DFT results

Q: What does r2SCAN+rVV10 give for the reaction [C2H3O2]* + Hf(MeCp)2Me(OMe) → Me* + [C2H3O2]Hf(MeCp)2(OMe) (Hf(MeCp)2Me(OMe) = methoxo(methyl)bis(methylcyclopentadienyl)hafnium) at a full inhibitor layer of acetic acid (bound by AcOH + OH* → C2H3O2* + H2O; 3.4 per nm²) on amorphous SiO2 film surface with an areal OH density of 4.1/nm² (1.45 nm² cell) (remark: an unconfirmed saddle; one patch of a glass that a learned potential made; the slab has a lower form)?
A: The q_Bader of the reacting Si atom at the transition state is 3.29 e, the q_Bader of the reacting O atom at the transition state is -1.44 e, the q_Bader of the reacting Hf atom at the transition state is 2.36 e and the q_Bader of the reacting C atom at the transition state is -0.58 e.

Task: estimate the r2SCAN+rVV10 result for the reaction [C2H3O2]* + WCl5 → Cl* + [C2H3O2]WCl4 at a full inhibitor layer of acetic acid (bound by AcOH + NH2* → C2H3O2* + NH3; 4.3 per nm²), less one molecule per cell, on NH2/NH-terminated amorphous Si3N4 (4.3 NH2/nm², 4.3 NH/nm²) (1.16 nm² cell) (remark: one patch of a glass that a learned potential made; the slab has a lower form).
Answer: q_Bader of the reacting Si atom at the transition state 3.00 e, q_Bader of the reacting O atom at the transition state -1.20 e, q_Bader of the reacting W atom at the transition state 2.40 e and q_Bader of the reacting Cl atom at the transition state -0.53 e

Q: What does r2SCAN+rVV10 give for the reaction BH2* → BH* + H* (decomposition of an adsorbed fragment; the group's H moves to a surface Si atom that is two bonds from its site) at two neighbouring top atoms (Si-BH2 and bare Si) on 4H-SiC(0001) with all other sites capped by H (0.98 nm² cell)?
A: The Bader charge of reacting Si (TS) is 2.84 e, the Bader charge of reacting B (TS) is 0.05 e and the Bader charge of reacting H (TS) is -0.64 e.

Task: estimate the r2SCAN+rVV10 result for the reaction Cl* + SiMe3* → SiMe3Cl (ligand's removal by a reducing agent's fragment; following SiMe3Cl → SiMe3* + Cl*; the grafted Si is bonded to three W of the surface) on bare W(110) (1.13 nm² cell).
Answer: Bader charge of reacting Si (TS) 2.69 e and Bader charge of reacting Cl (TS) -0.75 e